chalcopyrite ZnGeAs2 (I-42d), Al substituting for Zn, 1 in 8 | optB88-vdW (remark: doubtful: it includes the strain energy of another functional's geometry) | substitution energy -0.13 eV
Al2MnO4 spinel, bismuth-on-manganese substitution, 1 in every 8 substituted | DFT-r2SCAN | substitution energy 6.62 eV
S2Ta, bismuth-on-tantalum substitution in a sheet, 1 in every 12 substituted | DFT-PBE (remark: doubtful: it includes the strain energy of another functional's geometry) | substitution energy 3.56 eV
Cu2Te2Tl (I4/mmm), manganese-on-copper substitution, 1 in every 10 substituted | DFT-r2SCAN | substitution energy -0.81 eV
HfTiSe4 (P-3m1), V substituting for Ti, 1 in 4 | MACE-MPA-0 (machine-learned potential) (remark: doubtful: it includes the strain energy of another functional's geometry) | substitution energy 1.38 eV
calcite-type AlBO3, germanium-on-boron substitution, 1 in every 8 substituted | DFT-PBEsol (remark: doubtful: it includes the strain energy of another functional's geometry) | substitution energy 5.89 eV
STeTi, chlorine-on-tellurium substitution in a sheet, 1 in every 12 substituted | DFT-PBEsol | substitution energy -1.23 eV
pyrite-type PdSe2, gold-on-palladium substitution, 1 in every 8 substituted | DFT-PBE | substitution energy 0.94 eV
Al16Ir7Ti6 (Fm-3m), tin-on-aluminum substitution (9-fold site), 1 in every 16 substituted | PET-MAD-S 1.6 (machine-learned potential) | substitution energy 1.57 eV
ordered Si0.5Ge0.5 (P-6m2), manganese-on-silicon substitution, 1 in every 18 substituted | DFT-r2SCAN (remark: doubtful: it includes the strain energy of another functional's geometry) | substitution energy 1.53 eV
CsCl-type AlSc, indium-on-aluminum substitution, 1 in every 16 substituted | DFT-PBE | substitution energy 0.24 eV
As2CSc2Sr2 (P-6m2), germanium-on-carbon substitution, 1 in every 4 substituted | DFT (LDA) (remark: doubtful: it includes the strain energy of another functional's geometry) | substitution energy -1.64 eV
InKTe2 (I4/mcm), zinc-on-indium substitution, 1 in every 8 substituted | DFT-PBEsol | substitution energy 0.92 eV
In3NaP4Sr (P-43m), cadmium-on-sodium substitution, 1 in every 4 substituted | DFT-PBE | substitution energy 0.57 eV
MgTe3Zn2 (Imm2), indium-on-zinc substitution, 1 in every 10 substituted | PET-OMat-S (machine-learned potential) | substitution energy 0.74 eV
ordered Ge0.75Si0.25 (P3m1), boron-on-silicon substitution (site 1 of 2), 1 in every 8 substituted | SevenNet-l3i5 (machine-learned potential) | substitution energy 1.22 eV
Hg3Li (P63/mmc), indium-on-lithium substitution, +1.2% (0001) epitaxial strain, dopant fraction 1/6 | DFT-r2SCAN (remark: doubtful: it includes the strain energy of another functional's geometry) | substitution energy 1.08 eV
NbSe8TaW2 (Pmm2), bismuth-on-selenium substitution (site 3 of 4), 1 in every 16 substituted | r2SCAN+D3(BJ) | substitution energy 2.07 eV
V2SiN2S2 (P-6m2), Se substituting for N (3-fold site), under -2.4% of biaxial strain in the (0001) plane (on the ordered crystal's own axes), 1 in 8 | DFT-PBE | substitution energy 7.91 eV
Si2CGe (P3m1), Al substituting for Si (4-fold site), 1 in 18 | DFT-PBE (remark: doubtful: it includes the strain energy of another functional's geometry) | substitution energy -0.22 eV
ordered AlAs0.5Sb0.5 (R3m), zinc-on-aluminum substitution (next to 3 As and 1 Sb), 1 in every 14 substituted | PET-MAD-S 1.6 (machine-learned potential) | substitution energy 0.55 eV
GeSc2Te4 (I-4m2), indium-on-germanium substitution, 1 in every 5 substituted | DFT-r2SCAN (remark: doubtful: the cells may differ in a second way, such as a distortion that only some of them made, so their differences needn't come from the stated change) | substitution energy -0.42 eV
CHf3N2 (P-3m1), oxygen-on-carbon substitution, 1 in every 4 substituted | DFT-PBE | substitution energy -2.61 eV
AuNb3 (Pm-3n), copper-on-gold substitution, 1 in every 8 substituted | DFT-r2SCAN (remark: doubtful: it includes the strain energy of another functional's geometry) | substitution energy 0.67 eV
Hf2O8TiV (Pm), phosphorus-on-oxygen substitution (site 3 of 8), 1 in every 16 substituted | WC (remark: doubtful: it includes the strain energy of another functional's geometry) | substitution energy 5.00 eV
CuH3K (I4/mcm), barium-on-potassium substitution, 1 in every 8 substituted | DFT-PBEsol (remark: doubtful) | substitution energy -1.67 eV
Ga2AlP3 (P3m1), Si substituting for Ga (site 1 of 2), 1 in 8 | SevenNet-0 (machine-learned potential) | substitution energy 0.59 eV
NbS3SeW (P3m1), vanadium-on-niobium substitution, 1 in every 4 substituted | PBE+D3(BJ) | substitution energy 0.38 eV
RhZr2 (I4/mcm), palladium-on-rhodium substitution, 1 in every 8 substituted | DFT (LDA) (remark: doubtful: it includes the strain energy of another functional's geometry) | substitution energy 0.14 eV
ordered Ta0.5Nb0.5Ru3 (P4/mmm), iridium-on-ruthenium substitution (next to 8 Ru and 4 Ta), 1 in every 24 substituted | r2SCAN+rVV10 (remark: doubtful: it includes the strain energy of another functional's geometry) | substitution energy -0.87 eV
GeSi2O6 (C2), Sb substituting for Ge, 1 in 4 | PET-OMat-S (machine-learned potential) | substitution energy 2.52 eV
AlGa2In3Sb6 (P3m1), lead-on-indium substitution (site 3 of 3), 1 in every 9 substituted | DFT-r2SCAN (remark: doubtful) | substitution energy 1.02 eV